r2SCAN predicts that Mg8PdBi2 (C2/m, No. 12) has a field gradient Vzz (Pd) of -4.66 ×10²¹ V/m², a field gradient's asymmetry (Pd) of 0.71, a quadrupole coupling size (Pd) of 74.4 MHz, a highest NQR line (Pd) of 20.6 MHz, a field gradient Vzz (Bi) of 12.1 ×10²¹ V/m² and a field gradient's asymmetry (Bi) of 0.46.
r2SCAN+rVV10 predicts that thiourea phase V (thiocarbamide) has an electron density of states mass of 2.8 m_e, an effective density of conduction states at 300 K of 1.2e+20 per cm³, a distance to the next conduction band of 0.00 eV, a hole mass of 1.3 m_e, a hole density of states mass of 4.0 m_e and an effective density of valence states at 300 K of 2e+20 per cm³.
r2SCAN gives La2PdSi3 (Fmmm) a reflectance (450 nm) of 43 %, a reflectance (550 nm) of 45 %, a reflectance (633 nm) of 47 % and a reflectance (650 nm) of 48 %.
r2SCAN+rVV10 predicts that Ba2TiS4 (P2_1/m, No. 11) has an elastic constant (C46) of -4.1 GPa.
r2SCAN+rVV10 gives Cs2PaI2Cl4 (I4/mmm, No. 139) a sizes of spin moments (with spin-orbit coupling, Pa) of 0.86 μB and a net spin moment (with spin-orbit coupling) of 0.94 μB per formula unit.
r2SCAN gives Bi3CuO6 (P2/m) a mean Bader basin volume (Bi) of 17.9 Å³, a mean Bader basin volume (Cu) of 11.8 Å³ and a mean Bader basin volume (O) of 13.4 Å³.
r2SCAN+U predicts that La2MgMnO6 (C2/m, No. 12) has a gap slope with pressure of 30.9 meV/GPa, a theoretical gap slope with log volume of -5.12 eV, a theoretical least direct gap slope with log volume of -5.45 eV, a log moment slope with log volume of 0.39 and a hydrostatic bulk modulus of 166 GPa.
r2SCAN gives ordered Fe2CoGe0.5Si0.5 (P-4m2, No. 115) a states at the Fermi level of 0.65 per eV per atom.
r2SCAN+rVV10 predicts that Sr2CaScSe4 (P2/m) has a quadrupole coupling size (Sc) of 1.13 MHz and a highest NQR line (Sc) of 0.226 MHz.
r2SCAN+rVV10 gives RbYbS2 (R-3m, No. 166) a shear modulus of 27.9 GPa, a Young's modulus of 69.8 GPa, a Poisson ratio of 0.25, a density of 5.09 g/cm³, a hydrostatic bulk modulus of 46.8 GPa and a universal anisotropy index of 0.69.
r2SCAN predicts that HfNi2Ir (P4/mmm) has a mean interband ε2 from 800 to 2500 nm of 26.
r2SCAN+rVV10 gives ordered K0.75Na0.25Br (Cmmm, No. 65) an energy above hull of 17 meV/atom, a cohesive energy of 3.15 eV/atom and a density of 2.93 g/cm³.